Calculated properties

Calculations on GaAlAs2 (P-4m2) with S on 1.56% of the As sites (3.4×10²⁰ cm⁻³) (ordered alloy, periodic array of neutral dopants, at the undoped r2SCAN lattice, no spin-orbit coupling) with LAK on r2SCAN geometries (remark: not checked against measurements) yield a Γ-valley energy relative to the conduction band minimum in the undoped host of 0.144 eV, a doping-induced shift of the Γ valley relative to the conduction band edge of -0.033 eV, an energy of the conduction-band valley on the Γ→M line at 0.94 of its length relative to the CB minimum, undoped host of 0.248 eV and a Δ(E_valley − E_CBM) on doping for the conduction valley at fraction 0.94 from Γ toward M of 0.031 eV. With HSE06 on r2SCAN geometries, we obtain for Ge (Fd-3m) substitutionally doped with 1.4×10²¹ cm⁻³ Be (3.12 at.%) (neutral dopants arranged periodically, fixed undoped r2SCAN cell, without spin-orbit interaction, E_c evaluated at L) (remark: not checked against measurements) a Γ-valley energy relative to the conduction band minimum in the undoped host of -0.047 eV, a doping-induced shift of the Γ valley relative to the conduction band edge of 0.098 eV, an energy of the Δ valley (0.81 of the way from Γ to X) above the conduction band minimum in the undoped host of 0.323 eV and a doping-induced change in the Δ-valley energy (k = 0.81 ΓX) relative to the conduction band edge of -0.049 eV.